compound & symmetry & system & functional & remark & result & experiment \\
\hline
tetragonal In$_7$Ir$_2$Ca(100) surface & I4/mmm, no. 139 & 6.8 Å film & r2SCAN & - & theoretical band gap 0.0 eV & - \\
GdCuOSe & P4/nmm & (100) surface, 5.8 Å film & HISS & - & electron affinity 2.6 eV & - \\
CoNi2CuAl4 & R-3m & neutral Cu vacancy, 32-atom cell & r²SCAN-L & - & density of states within about 0.4 eV of the Fermi level 0.379 states/eV per atom & - \\
monoclinic SnGeC$_8$ & Cm, no. 8 & - & PET-MAD-S 1.6 (machine-learned potential) & - & energy of formation 1.0 eV/atom & - \\
Al5P2As3 & C2 & (100) surface, 13.3 Å film & r²SCAN+D4 & - & theoretical band gap 0.6 eV & - \\
orthorhombic AgKF$_2$ & Pmma, no. 51 & - & r2SCAN & - & volume 16 Å³/atom & - \\
PdZrWSe6 & - & As substituting for Se (site 4 of 6) in a sheet, 1 in 18 & r²SCAN+SOC & doubtful & work function 5.4 eV & - \\
trigonal GaBN$_2$ & P3m1, no. 156 & - & HSE06 & - & theoretical smallest direct gap 4.906 eV & - \\
tetragonal AlWTi$_2$ & P4/mmm, no. 123 & - & r2SCAN & - & lattice constant a 3.250 Å; lattice constant c 6.099 Å & - \\
tetragonal Al$_5$Rh$_4$Ir & P4/mmm, no. 123 & - & r2SCAN & - & energy of formation -1.1 eV/atom & - \\
tetragonal HfCaLi$_2$F$_8$ & I$\bar{4}$, no. 82 & neutral F-site vacancy (next to 1 Li), 24-atom cell & HSE06 & doubtful: the result may have an error that comes from the set-up or the analysis & mean outward shift of the defect site's first shell of neighbours 0.078 Å & - \\
monoclinic VZrSe$_4$ & P2/m, no. 10 & - & r²SCAN+D3(BJ) & without LO-TO splitting & top optical phonon 265 cm-1 & - \\
tetragonal GaO(001) surface & P4$_1$2$_1$2, no. 92 & 6.7 Å film & vdW-DF & - & work function 5.6 eV & - \\
Sr2CuCrO3S & P4/nmm & - & PET-OMat-S (machine-learned potential) & - & volume 15 Å³/atom & - \\
orthorhombic Cd$_3$Se$_2$Te(010) surface & Imm2, no. 44 & 13.2 Å film & HISS & doubtful: it includes the strain energy of another functional's geometry & surface energy 0.4 J/m2 & - \\
Mg4La2PdAu & Amm2 & Ni substituting for Au, 1 in 4 & PBEsol & - & density of states within about 0.4 eV of the Fermi level 0.605 states/eV per atom & - \\
tetragonal SnCoLa$_5$ & P4/mmm, no. 123 & - & HSE06 & - & density of states within about 0.4 eV of the Fermi level 0.899 states/eV per atom & - \\
monoclinic Sc$_2$Y$_3$ & C2/c, no. 15 & - & HISS & - & theoretical band gap 0.0 eV & - \\
Ag6Al & R-3 & (0001) surface, 4.7 Å film & PBEsol & - & surface energy 1.0 J/m2 & - \\
trigonal AlCu$_2$Ag$_2$ & P3m1, no. 156 & Au at the Cu position (site 4 of 4), 25% Au & r2SCAN & - & lattice constant a 2.833 Å; lattice constant c 21.95 Å; mean distance from the doped site to its 12 nearest neighbours 2.834 Å; change in volume per atom 4.025 % & - \\
orthorhombic GaIn$_4$Te$_5$(010) surface & Immm, no. 71 & 6.1 Å film & PBEsol & - & theoretical band gap 0.0 eV & - \\
La4GeAs2 & I-42d & In substituting for Ge, 1 in 4 & HSE06 & - & substitution energy 1.2 eV & - \\
Au4InSnSb2 & I4/mmm & (100) surface, 8.5 Å film & optB88-vdW & - & theoretical band gap 0.0 eV & - \\
orthorhombic NiCoCeLaN & Imma, no. 74 & - & r2SCAN & - & density of states within about 0.4 eV of the Fermi level 0.985 states/eV per atom; spin polarisation near the Fermi level 29.55 %; largest spin moment on one atom 1.213 μB & - \\
rhombohedral Ti$_2$ZrHfN$_4$ & R$\bar{3}$m, no. 166 & Ta at the Hf position, 1 in 4 & r2SCAN & - & substitution energy 1.6 eV & - \\
cubic SnAlV$_6$ & Pm$\bar{3}$, no. 200 & Ga at the Al position, 1 in 4 & PBEsol & - & density of states within about 0.4 eV of the Fermi level 1.391 states/eV per atom; spin polarisation near the Fermi level -6.63 %; net spin moment of the cell 5.162 μB; largest spin moment on one atom 0.167 μB & - \\
BaUO4 & Pbcm & Pb substituting for Ba, 1 in 4 & r2SCAN & - & substitution energy 4.6 eV & - \\
tetragonal Al$_2$Gd$_2$SrO$_7$ & I4/mmm, no. 139 & - & r2SCAN & - & largest spin moment on one atom 6.920 μB & - \\
Ca3Ir2Si4 & C2/m & neutral Ir interstitial, 27-atom cell & HSE06 & - & density of states within about 0.4 eV of the Fermi level 0.283 states/eV per atom & - \\
tetragonal Al$_2$SiSe & I$\bar{4}$2d, no. 122 & - & r2SCAN & - & energy of formation -0.4 eV/atom & - \\
HfTiGe2O8 & P2 & neutral H interstitial, 24-atom cell, from the pure elements & AM05 & doubtful: it includes the strain energy of another functional's geometry & defect formation energy 0.8 eV & - \\
orthorhombic NiSi(110) surface & Pmmn, no. 59 & 8.8 Å film & PBEsol & - & work function 4.8 eV & NiSi (Pnma): work function 4.82 eV \\